At the RPBE level, P substituting for Ni at the Σ5 (310)[001] symmetric tilt grain boundary in CsCl-type NiAl (one solute atom per 0.78 nm²) (remark: not checked against measurements; the solute relaxes over 1 Å off that site) shows a minimum segregation energy over all sites, relative to a substitutional site in bulk NiAl (negative if bound) of -1.79 eV.